First-principles data

Within RPBE, a Zr adatom on Cu(100) (remark: the same calculation in r2SCAN+rVV10 missed its lab check on metal adatoms) is found to have an adatom adsorption energy, E_ads = E(slab+atom) − E(slab) − E(atom) of -3.815 eV.
a single Pt adatom on Al(111) under 3% of biaxial compression was studied in RPBE (remark: the same calculation in r2SCAN+rVV10 missed its lab check on metal adatoms), where its adatom adsorption energy, E_ads = E(slab+atom) − E(slab) − E(atom) equals -5.445 eV.